Computed values

Crystal	Space group	Case	Functional	Cell length a [Å]	c-axis length [Å]	Density [g/cm3]	⟨d_NN⟩ [Å]	min. Mn–1NN distance [Å]	Longest Mn bond length in the first coordination shell [Å]
rhombohedral Mn3MgLi2O8	R-3m, No. 166	-2.4% uniaxial deformation along [0001]	PBEsol	5.730	14.16	4.096	1.906	1.886	1.938